1. Hf(HI)(NH)* → Hf(NH)* + HI* on Hf/N-terminated HfN(100): rev-vdW-DF2 (remark: the program warned about an electronic state; freeing the products takes more than this barrier; a reactant or product has no intact minimum; further bonds break past the saddle) transition-state Hf–I bond length for the bond being broken 3.48 Å, transition-state imaginary-mode wavenumber with immobile slab atoms, sign dropped 37 cm⁻¹, net adsorbate charge at the transition state from Bader analysis -0.47 e, ΔZPE‡ (forward) 0.01 eV